Calculated properties

DFT (r2SCAN) gives Ti diffusion via vacancies in Ni2Si in No. 62 (substitutional on the Ni site, paired with a Ni vacancy, b < a < c setting) (remark: not checked against measurements; activation energies built on it missed their lab check) a migration barrier (along [010]) of 1.70 eV, a upper bound on the migration barrier (within the (100) plane) of 1.93 eV, a upper bound on the migration barrier (in all three dimensions) of 1.95 eV and a top of the highest hop in which the guest moves (above the lowest guest-vacancy pair) of 1.19 eV. DFT (r2SCAN) predicts that Ag diffusion via vacancies in MoP in No. 187 (substitutional on the Mo site, paired with V_Mo) (remark: not checked against measurements; a structure wasn't relaxed in its final electronic state; activation energies built on it missed their lab check) has a migration barrier (within the (001) plane) of 3.89 eV, a upper bound on the migration barrier (in all three dimensions) of 5.41 eV and a top of the highest hop in which the guest moves (above the lowest guest-vacancy pair) of 0.60 eV. RPBE on r2SCAN geometries predicts that In_i diffusion in Ti5Si3 in No. 193 (remark: not checked against measurements; a structure wasn't relaxed in its final electronic state) has a migration barrier (along [001]) of 2.30 eV, a upper bound on the migration barrier (in all three dimensions) of 4.91 eV, a solution energy at the highest saddle (against bulk In) of 4.17 eV, an energy of the true interstitial above the lowest form, where it takes a host atom's site of 1.01 eV and a migration barrier as a true interstitial, never resting on a host atom's site of 1.29 eV. DFT (PBEsol) predicts that diffusion of the pair of substitutional As and a vacancy on Si sites along the Σ19 (331)[1-10] symmetric tilt grain boundary in diamond-cubic Si (q = 0 e) (remark: not checked against measurements) has a migration barrier (along [1-10]) of 1.42 eV, a migration barrier (along [11-6]) of 1.81 eV, a migration barrier in the easiest direction minus the bulk's of 0.45 eV and a migration barrier in the easiest direction minus the bulk's, plus the segregation energy of -0.48 eV. PBEsol on r2SCAN geometries predicts that Ru migration by the vacancy mechanism in Ti in P63/mmc (on Ti's site, paired with a vacancy of Ti) (remark: not checked against measurements; a lower path may be missing) has a migration barrier (within the (001) plane) of 0.70 eV and a top of the highest hop in which the guest moves (above the lowest guest-vacancy pair) of 0.70 eV. PBEsol on r2SCAN geometries predicts that Os diffusion via vacancies in TaN in No. 187 (substitutional on the Ta site, paired with V_Ta) (remark: not checked against measurements; activation energies built on it missed their lab check) has a migration barrier (within the (001) plane) of 4.36 eV, a upper bound on the migration barrier (in all three dimensions) of 5.06 eV and a top of the highest hop in which the guest moves (above the lowest guest-vacancy pair) of 3.83 eV. RPBE predicts that diffusion of the pair of substitutional Si and a vacancy on Al sites in bulk Al3Sc (remark: the same calculation in r2SCAN missed its lab check) has a migration barrier of 0.99 eV. PBEsol on r2SCAN geometries predicts that Sb diffusion via vacancies in Mo3Si in No. 223 (substitutional on the Mo site, paired with V_Mo) (remark: not checked against measurements; an upper bound; activation energies built on it missed their lab check) has a migration barrier (in all three dimensions) of 3.05 eV and a top of the highest hop in which the guest moves (above the lowest guest-vacancy pair) of 2.81 eV. hybrid DFT (HSE06) predicts that Fe migration by the interstitial mechanism in rutile GeO2 in P42/mnm (path: the lowest for long-range travel along one line, charge +2) (remark: a change of spin could lower the barrier; not checked against measurements) has a migration barrier of 0.21 eV and a migration volume (positive if pressure raises the barrier) of 4.0 Å³. RPBE on r2SCAN geometries gives Sb_i diffusion in ZrSi2 in No. 63 (unit cell chosen so that c < a < b) (remark: not checked against measurements) a migration barrier (within the (010) plane) of 2.04 eV, a upper bound on the migration barrier (in all three dimensions) of 3.26 eV and a solution energy at the highest saddle (against bulk Sb) of 6.12 eV. PBEsol on r2SCAN geometries predicts that Pd diffusion via vacancies in Ru2Al3 in No. 139 (starting from Pd_Al + V_Al, lowest-energy pair with Pd moved to the Ru site) (remark: not checked against measurements; an upper bound; activation energies built on it missed their lab check) has a migration barrier (within the (001) plane) of 1.33 eV, a upper bound on the migration barrier (in all three dimensions) of 2.94 eV and a top of the highest hop in which the guest moves (above the lowest guest-vacancy pair) of 0.51 eV. RPBE on r2SCAN geometries gives W diffusion via vacancies in TiAl3 in No. 139 (starting from W_Al + V_Al, lowest-energy pair with W moved to the Ti site) (remark: not checked against measurements; a lower, disordered structure isn't counted; an upper bound; activation energies built on it missed their lab check) a migration barrier (within the (001) plane) of 1.40 eV, a upper bound on the migration barrier (in all three dimensions) of 2.03 eV and a top of the highest hop in which the guest moves (above the lowest guest-vacancy pair) of 1.37 eV.